With ωB97M-V//ωB97X-D3(BJ), we obtain for gaseous CH3SiClSiCl2CH3 (remark: not checked against measurements) an adiabatic ionization energy (rearranged cation) of 6.67 eV.
With r2SCAN ΔSCF on r2SCAN+rVV10 geometries, we obtain for a C atom (bonded to 3 H and Al; one of 2 alike) of intact adsorbed AlMe2Cl on TiN(111) slab capped by a complete O plane in place of the next N plane, with one O–H bond per three capping O atoms (adsorption density 1.08 nm⁻²) (remark: its lab check passed, but had no case like this; an idealized termination; the hole is probably overscreened in this small cell) a C 1s core-electron binding energy (CEBE) from EF on a scale anchored to one measured line of 283.76 eV.
With HSE06, we obtain for t-phase Hf0.5Zr0.5O2 (P42/nmc) with 18.8% Fe (cation-site basis) and 4.69% compensating O vacancies (O-site basis) (σ = 0, single SQS configuration, Hf13Zr13Fe6O61) (remark: not checked against measurements; the tetragonal cell is distorted, and is tetragonal only on average) a calculated energy gap (counting any defect levels) of 3.57 eV.
With r2SCAN+rVV10, we obtain for HCOOH adsorbed on bare W(110) (coverage 0.88 per nm², intact) a shortest O-W bond length between adsorbate and surface of 2.11 Å, a shortest C-W bond length between adsorbate and surface of 2.19 Å, a largest-magnitude change in C-O bond length on adsorption (signed) of 0.238 Å, a largest-magnitude change in C-H bond length on adsorption (signed) of -0.006 Å and a largest-magnitude change in O-H bond length on adsorption (signed) of 0.001 Å.